Simulation summary

BaCl₆Pd in C2/c by r2SCAN+rVV10 -> ΔHf -1.54 eV/atom
GaNNd₃ in Pm-3m by PBE -> ΔHf -0.79 eV/atom
NaO₆UV in P3 by r2SCAN -> ΔHf -2.73 eV/atom
NiCO3 in R-3c by r2SCAN+rVV10 -> ΔHf -1.46 eV/atom [experiment: formation enthalpy -694.5 kJ/mol (298.15 K)]
BaGaRbTe₅Th in Cmc2₁ by r2SCAN+rVV10 -> ΔHf -1.30 eV/atom
BaNiO₄Pr in Cmmm by r2SCAN -> ΔHf -2.55 eV/atom
Ba₂O₆ScW in R-3m by r2SCAN+U -> ΔHf -3.18 eV/atom
MnPt2 in Pnma by r2SCAN -> ΔHf -0.59 eV/atom
Ga₈LiMn₄ in I4/mmm by r2SCAN -> ΔHf -0.18 eV/atom
FLuSe in I4/mmm by r2SCAN -> ΔHf -3.07 eV/atom
GeNbPt in Pnma by r2SCAN -> ΔHf -0.58 eV/atom
AlAu₂U in Pnma by PBE -> ΔHf -0.27 eV/atom